First-principles data

At the PBEsol ΔSCF on r2SCAN+rVV10 geometries level, a C atom (bonded to H, 2 C and Sc; C-C 1.42 Å, C-Sc 2.46 Å; one of 8 alike) of intact adsorbed Sc(MeCp)3 on (101) face of alpha-cristobalite SiO$_{2}$ carrying 4.9 hydroxyls per square nanometre as single silanols (adsorbate coverage of 0.61 per nm²) (remark: its lab check passed, but had no case like this; partly dissociated, with a bond stretched by over 18%) shows a C 1s core ionization energy (relative to the vacuum level of the surface with no adsorbate, calibrated using one experimental peak) of 289.23 eV.
At the r2SCAN ΔSCF on r2SCAN+rVV10 geometries level, a C atom (bonded to 3 H and C, and to Hf of the surface) of intact adsorbed AlMe2(OiPr) on fluorinated m-HfO$_{2}$(-111) at a coverage of 18.3 F atoms nm⁻² (adsorbate coverage of 0.76 per nm²) (remark: its lab check passed, but had no case like this; the surface is metastable, as it has a lower form; a bond of the surface opens) shows a C 1s core ionization energy (relative to the vacuum level of the surface with no adsorbate, calibrated using one experimental peak) of 292.32 eV.
According to r2SCAN ΔSCF on r2SCAN+rVV10 geometries, a C atom (in a molecule with no bond to the surface; bonded to 2 H and 2 C; one of 2 alike) of intact adsorbed (benzene)(1,3-cyclohexadiene)ruthenium on non-crystalline Al$_{2}$O$_{3}$ carrying 7.2 OH per nm² of surface (adsorbate coverage of 0.90 per nm²) (remark: its lab check passed, but had no case like this; one small patch, and a learned potential made the glass; the surface is metastable, as it has a lower form) has a C 1s core ionization energy (relative to the vacuum level of the surface with no adsorbate, calibrated using one experimental peak) of 289.29 eV.